[r2SCAN] ordered Mg2.5Zn0.5Sn2 in No. 123: hyperbolic bandwidth = 0.00 eV, mean imaginary dielectric constant ε₂ due to interband transitions at wavelengths of 800 to 2500 nm = 21
[r2SCAN] intermetallic Zr6CoZn2 in No. 189: hyperbolic bandwidth = 0.00 eV, mean imaginary dielectric constant ε₂ due to interband transitions at wavelengths of 800 to 2500 nm = 43
[r2SCAN] intermetallic CaLa3Zn2 in No. 123: hyperbolic bandwidth = 0.00 eV, mean imaginary dielectric constant ε₂ due to interband transitions at wavelengths of 800 to 2500 nm = 45
[r2SCAN] intermetallic Rh4AuZn5 in No. 123: hyperbolic bandwidth = 0.00 eV, mean imaginary dielectric constant ε₂ due to interband transitions at wavelengths of 800 to 2500 nm = 25
[r2SCAN] intermetallic Mg2Al in No. 63: hyperbolic bandwidth = 0.00 eV, mean imaginary dielectric constant ε₂ due to interband transitions at wavelengths of 800 to 2500 nm = 77
[r2SCAN] ZrTi2W in P4/mmm: hyperbolic bandwidth = 0.00 eV, mean imaginary dielectric constant ε₂ due to interband transitions at wavelengths of 800 to 2500 nm = 39
[r2SCAN] SrCa2Cu9 in R-3m: hyperbolic bandwidth = 0.00 eV, mean imaginary dielectric constant ε₂ due to interband transitions at wavelengths of 800 to 2500 nm = 47
[r2SCAN] intermetallic YSc2Ag in No. 71: hyperbolic bandwidth = 0.00 eV, mean imaginary dielectric constant ε₂ due to interband transitions at wavelengths of 800 to 2500 nm = 32
[r2SCAN] La3Zn2In3 in Immm: hyperbolic bandwidth = 0.00 eV, mean imaginary dielectric constant ε₂ due to interband transitions at wavelengths of 800 to 2500 nm = 37
[r2SCAN] intermetallic Y12Ni5Ga in No. 71: hyperbolic bandwidth = 0.00 eV, mean imaginary dielectric constant ε₂ due to interband transitions at wavelengths of 800 to 2500 nm = 38
[r2SCAN] titanium niobium silicide Ti3Nb2Si4 in No. 14: hyperbolic bandwidth = 0.00 eV, mean imaginary dielectric constant ε₂ due to interband transitions at wavelengths of 800 to 2500 nm = 43
[r2SCAN] intermetallic Ba2PdGa3Sn4 in No. 115: hyperbolic bandwidth = 0.00 eV, mean imaginary dielectric constant ε₂ due to interband transitions at wavelengths of 800 to 2500 nm = 36